First-principles data

BaSrCaTeO6 (Cm) by r2SCAN meta-GGA -> calculated bandgap energy 4.2 eV
NiCuN (P4/nmm), at 12 GPa by HSE06 hybrid DFT (remark: doubtful: it relaxed to a cell whose proportions differ from the given one's by over 8%) -> calculated bandgap energy 0.0 eV
ordered Mg₀.₇₅Hg₀.₂₅S (P4̄3m) by GW (G0W0@PBE) -> calculated bandgap energy 3.2 eV
Au₂CsK₃Sb₂ (Pm) by r2SCAN50 -> calculated bandgap energy 3.2 eV
GeO₄Sr₂ (Ama2), -3% biaxial (010) strain at constant perpendicular cell length by r2SCAN0 -> calculated bandgap energy 6.2 eV
TiPt5 (Cmmm) by HISS -> calculated bandgap energy 0.0 eV
Au₂CrPd (P4/mmm) by HSE12 -> calculated bandgap energy 0.0 eV
KNa₂OPS₃ (Cm), +1.5% biaxial strain parallel to (001) by revM06 -> calculated bandgap energy 5.7 eV
PS₃Sn (R3̄), under uniaxial strain of -1% in the [112̄0] direction by evGW0@PBEsol -> calculated bandgap energy 2.3 eV
RuWP2 (P63/mmc) by DFT-LDA -> calculated bandgap energy 0.0 eV
MgP₂ (Pna2₁) by GGA-PBEsol -> calculated bandgap energy 1.2 eV
ordered Cd₀.₇₅Hg₀.₂₅Te (R3m), under uniaxial strain of +2.25% in the [11̄00] direction, other dimensions fixed by GGA-PBEsol (remark: doubtful: the gap is so narrow that the bands may be crossed or inverted) -> calculated bandgap energy 0.0 eV [experiment: Cd0.75Hg0.25Te (alloy, F-43m): optical gap 1.15 eV (film, electrodeposited as x = 0.72, annealed at 300 C with Hg loss, optical absorption)]